DFT results

r²SCAN+rVV10 run on C7H5FO2 [P21/c] finished: fluorine 2p occupation number per atom = 5.3, occupied F 2p band center relative to the valence band maximum = -5.61 eV
DFT (r2SCAN) run on indium metaphosphate [Cc] finished: indium 5s occupation number per atom = 0.5, occupied In 5s band center relative to the valence band maximum = -6.49 eV, indium 5p occupation number per atom = 0.7, occupied In 5p band center relative to the valence band maximum = -4.66 eV, phosphorus 3p occupation number per atom = 1.1, occupied P 3p band center relative to the valence band maximum = -5.60 eV
DFT (r2SCAN) run on TiAuZn [P6_3/mmc] finished: titanium 3d occupation number per atom = 3.0, occupied Ti 3d band center relative to the Fermi level = -1.77 eV, gold 5d occupation number per atom = 9.6, occupied Au 5d band center relative to the Fermi level = -5.42 eV, zinc 3d occupation number per atom = 9.9, occupied Zn 3d band center relative to the Fermi level = -7.64 eV
DFT (r2SCAN) run on Li3Gd(BO3)2 [P21/c] finished: oxygen 2p occupation number per atom = 5.0, occupied O 2p band center relative to the valence band maximum = -2.45 eV
r²SCAN+rVV10 run on Sb3TeSe6 [P2_1/m] finished: antimony 5s occupation number per atom = 1.9, occupied Sb 5s band center relative to the Fermi level = -9.12 eV, antimony 5p occupation number per atom = 2.5, tellurium 5s occupation number per atom = 1.9, occupied Te 5s band center relative to the Fermi level = -12.48 eV, tellurium 5p occupation number per atom = 3.5
r²SCAN+rVV10 run on C7H11N3O4 [P21] finished: nitrogen 2p occupation number per atom = 3.1, occupied N 2p band center relative to the valence band maximum = -4.68 eV
DFT (r2SCAN) run on ordered Mg0.5Zn1.5IrGe [P3m1] finished: germanium 4p occupation number per atom = 3.3, occupied Ge 4p band center relative to the Fermi level = -4.11 eV
DFT (r2SCAN) run on MnPd5Pt6 [Immm] finished: manganese 3d occupation number per atom = 5.4, occupied Mn 3d band center relative to the Fermi level = -2.82 eV, palladium 4d occupation number per atom = 9.3, occupied Pd 4d band center relative to the Fermi level = -2.81 eV, platinum 5d occupation number per atom = 9.0, occupied Pt 5d band center relative to the Fermi level = -3.15 eV
r²SCAN+U run on TlNb3VCl11 [Pnma] finished: thallium 6s occupation number per atom = 2.0, occupied Tl 6s band center relative to the valence band maximum = -5.28 eV, thallium 6p occupation number per atom = 0.6, niobium 4d occupation number per atom = 3.8, occupied Nb 4d band center relative to the valence band maximum = -3.30 eV, vanadium 3d occupation number per atom = 3.6
r²SCAN+rVV10 run on K12O3SI4 [Im-3m] finished: iodine 5p occupation number per atom = 5.7, occupied I 5p band center relative to the valence band maximum = -3.52 eV
r²SCAN+rVV10 run on BaRuGe [P4/nmm] finished: germanium 4p occupation number per atom = 3.1, occupied Ge 4p band center relative to the Fermi level = -2.91 eV
r²SCAN+rVV10 run on CsRbSiSeS2 [C2/m] finished: cesium 5p occupation number per atom = 6.0, occupied Cs 5p band center relative to the valence band maximum = -7.70 eV, rubidium 4p occupation number per atom = 6.0, occupied Rb 4p band center relative to the valence band maximum = -10.26 eV, silicon 3p occupation number per atom = 2.2, selenium 4p occupation number per atom = 5.0